TiN(111):O (full layer at next-N sites) with H on 1 in 3 O, band of the umbrella of CH3 bonded to Si (3 modes per cell) at the reacting site after the step O-H* + SiMe3(NMe2) → O-SiMe3* + HNMe2, 0.9 nm² supercell | rev-vdW-DF2 (remark: not checked against measurements; an idealized termination; the product may have lower forms) | IR intensity per cell with the field normal to the surface 20 km/mol
a free-standing (010) film of 6 cation layers cut from polar orthorhombic (Pca21) Hf0.5Zr0.5O2, polar axis c, Hf and Zr in alternate planes, with 2 × (O added as a peroxide) on each face per 27 Å² cell | r2SCAN+rVV10 (remark: not checked against measurements) | magnitude of the vacuum-level step across the film 1.17 eV
a bilayer of PtSSe (S-Pt-Se from the bottom) on SnS2 in AbC AbC stacking, sites lettered from the bottom, anions in capitals, strained to a common lattice | HSE06 on r2SCAN+rVV10 geometries (remark: not checked against measurements) | E<sub>VBM</sub> − E<sub>vac</sub> (top-side vacuum, k at 0.28 of Γ→K) -5.960 eV | layer 1 contribution to the VBM (layers counted from the bottom) 15 % | layer 2 contribution to the VBM (layers counted from the bottom) 85 % | E<sub>C</sub>(M) − E<sub>vac</sub>,top -4.271 eV | wavefunction weight on layer 1 from the bottom at the conduction band edge E<sub>c</sub> 95 % | wavefunction weight on layer 2 from the bottom at the conduction band edge E<sub>c</sub> 5 %
AlN(10-10) with each topmost Al capped by one OH and each topmost N by one H, etch step *Al + *OH + HF(g) + NH3(g) → *Al-F + H2O(g) + NH3(g) (HF turning OH into H2O, with NH3 as the proton's relay), 0.93 nm² supercell | HSE06-D3(BJ)//r2SCAN+rVV10 (remark: the surface is metastable, as it has a lower form) | calculated thin-slab energy gap before the reaction step, taking surface states into account 5.85 eV | E<sub>HOMO</sub> (slab, before reaction, vs. vacuum) -7.55 eV | E<sub>LUMO</sub> − E<sub>vac</sub> of the slab before reaction -1.69 eV | calculated electronic gap of the thin product slab (surface states included, no gas-phase products present) 5.88 eV | vacuum-aligned highest occupied level of the product slab, free of gaseous products -7.77 eV | lowest unoccupied energy level of the slab relative to vacuum after the reaction step and removal of any gaseous product -1.89 eV
aqueous Si–N cleavage in a silicon nitride cluster model (ring SiF<sub>2</sub>NH(SiH<sub>2</sub>NH)<sub>3</sub>, site SiF<sub>2</sub>-NH, etching species OH⁻), associative pathway, 3 additional explicit waters, etchant concentration 1 mol/L | r2SCAN-D4/SMD//B3LYP-D4 (remark: this method missed its lab check; the change with temperature is unreliable; ωB97M-V's Si-N barriers are far below those from measured etch rates) | log10 of the Eyring rate constant per bond (s⁻¹) at 80 °C and 1 M etchant 5.2
Ca<sub>4</sub>Ti<sub>3</sub>O<sub>10</sub> member of the Ruddlesden-Popper homologous series, (001) film at +2% biaxial strain, space group Pc | r2SCAN+rVV10 (remark: not checked against measurements; the Ruddlesden-Popper cell can't hold tilts that may lower it) | strain energy with respect to the stress-free structure 119.6 meV per formula unit | mean of the two in-plane principal stresses (tension taken as positive) 4.1 GPa
Nb (space group #229), Sc solute substituting for Nb at the edge dislocation with Burgers vector 1/2⟨111⟩, Burgers vector b = 1/2⟨111⟩, ξ = ⟨112⟩, glide on (110), linear defect density of 1 per 8.0 Å | DFT-PBEsol | d<sub>NN</sub>(Sc) in the bulk 2.90 Å | q_Löwdin(Sc), bulk 0.33 e
acetic acid adsorbed on hydroxylated tetragonal SrTiO3(001), SrO-ended, with 3.3 OH that bridge two Sr and 3.3 lattice OH per nm², coverage 0.83 per nm², reacted: split into C2H3O2 (on Sr) and H (on O), 1 O-H bond opened | rev-vdW-DF2//r2SCAN+rVV10 (remark: not checked against measurements; the real surface's reconstruction is left out; the surface is metastable, as it has a lower form; other products may be lower) | reactive adsorption energy from the gas (negative if exothermic) -1.89 eV